* W (110), bare, reaction HfCp(NMe2)3 → C11H22HfN3* + H* (by C-H scission; HfCp(NMe2)3 = (cyclopentadienyl)tris(dimethylamido)hafnium) at a full inhibitor layer of methanethiol (bound by MeSH → CH3S* + ½ H2; 8.1 per nm²), less one molecule per cell,, supercell area of 1.48 nm²: rev-vdW-DF2//r2SCAN+rVV10 (remark: not checked against measurements; a product has no bond to the surface, and might desorb; the reference layer relaxed to a lower form) adsorbed-product state energy with respect to the isolated reactants 0.64 eV
* reaction Ti(N(CH3)2)* → Ti(CH3NCH2)* + H* on N/Ti-terminated TiN(100): harmonic transition-state theory on optB88-vdW//rev-vdW-DF2 (remark: the same calculation in rev-vdW-DF2 missed its lab check on barriers; the barrier may be too low, as DFT didn't follow the whole path) log10 kf(200 °C) in s⁻¹ 8.0, log10 kf(300 °C) in s⁻¹ 8.9, log10 kf(400 °C) in s⁻¹ 9.5
* gas-phase reaction SiBr4 + HF → SiFBr3 + HBr: transition-state theory on CCSD(T)//PBE0-D3(BJ) (remark: not checked against measurements; the barrier from the reactants' complex may be much higher) log10(k_obs/s⁻¹) under pseudo-first-order conditions, 100 Pa co-reactant, 200 °C -11.3, log10(k_obs/s⁻¹) under pseudo-first-order conditions, 100 Pa co-reactant, 300 °C -8.7, log10(k_obs/s⁻¹) under pseudo-first-order conditions, 100 Pa co-reactant, 400 °C -6.9
* amorphous indium-gallium oxide (1:5 In:Ga), Ga atom (with a share of the trapped electrons; neighbours O at 1.85, 1.90, 2.04 and 2.31 Å; nearest metal Ga at 2.46 Å; 1.59 Å from the defect) at an O vacancy (charge 0; the missing O was bonded to 3 Ga; nearest metals Ga at 1.5 Å, Ga at 1.6 Å, Ga at 2.2 Å, Ga at 3.5 Å and Ga at 3.9 Å): LAK ΔSCF on r2SCAN geometries (remark: not checked against measurements; a learned potential made the glass) Ga 2p core-level shift (CLS) from the mean Ga binding energy in the pristine film -0.63 eV
* an isolated pair of neutral Ar and Au atoms, lowest electronic state found, head-on collision, by centre-of-mass energy: scalar-relativistic ωB97M-V (remark: not checked against measurements) distance of closest approach at 1000 eV 0.619 angstrom, distance of closest approach at 3000 eV 0.4353 angstrom
* bare (111)-oriented gold surface, ordered monolayer of the thiol C18H38S (R-SH → RS* + ½ H2, R = octadecyl), molecular coverage 5.49 nm⁻², 2 per periodic cell: optB88-vdW on rev-vdW-DF2 geometries (remark: not checked against measurements; noisy by about 0.05 eV; without the herringbone reconstruction) substrate work function before coating 5.49 eV
* amorphous In-Ga-Zn oxide (In:Ga:Zn = 1:3:2), O atom (bonded to 1 In, 1 Ga and 2 Zn; 2.91 Å from the defect) at interstitial H (charge -1; as a hydroxyl; nearest metals Ga at 2.4 Å, Zn at 2.7 Å, Ga at 2.9 Å, In at 3.1 Å and In at 3.2 Å): DFT (r2SCAN) (remark: not checked against measurements; a learned potential made the glass; metals trap two of the electrons, and in HSE06 such forms are almost never as stable as charge +1; includes a lasting rearrangement of the glass; without the cell's charged background, about 0.2 eV higher per unit of positive charge; with the core hole its sign may differ) ΔEB(O 1s, initial state) with respect to the pristine-film O average -0.41 eV, initial-state contribution to the O 1s binding energy shift, referenced to the same atom with no defect present -0.17 eV
* reaction Ir(CH₂CHCH)* → Ir* + CH₂CHCH* on Al/Ir-terminated IrAl(110): optB88-vdW//rev-vdW-DF2 (remark: the same calculation in rev-vdW-DF2 missed its lab check) reaction barrier measured from the adsorbed reactant 1.24 eV
* bare (0001)-oriented ruthenium surface, ordered monolayer of the thiol C12H26S (R-SH → RS* + ½ H2, R = dodecyl), molecular coverage 3.97 nm⁻², 1 per periodic cell: rev-vdW-DF2 (remark: this kind of calculation missed its lab check) SAM thickness (uncoated surface's top atom to molecules' top atom, H atoms excluded) 12.7 angstrom
* acid-mediated hydrolysis of the silicon–fluorine bond by aqueous H₃O⁺ on a halogen-etched silicon surface modeled as a Si(SiH₃)₃–F cluster, no further explicit waters, etchant at 1 mol/L, direct path with no adduct: ωB97M-V/C-PCM//B3LYP-D4 (remark: this method missed its lab check; the change with temperature is unreliable; with so few waters the separated reactants lie too high, so the etchant seems too reactive) decadic logarithm of the Eyring–Polanyi rate per bond in s⁻¹ at 80 °C with etchant at 1 mol dm⁻³ -12.1, decadic logarithm of the Eyring–Polanyi rate per bond in s⁻¹ at 160 °C with etchant at 1 mol dm⁻³ -8.5
* reaction cyclo[C(CH)CCHCHCH]* → cyclo[CCCHCHCH]* + CH* on Al/Sc-terminated Al3Sc(111): rev-vdW-DF2 (remark: not checked against measurements) surface reaction energy ΔE, each adsorbate in its own cell 0.12 eV
* the reactant complex of the gas-phase protolysis GaF3 + N2H4 → Ga(NH2NH)F2 + HF, singlet: r2SCAN-D4//ωB97X-D3(BJ) (remark: not checked against measurements) ΔH(298 K) relative to separated reactants -166.8 kJ/mol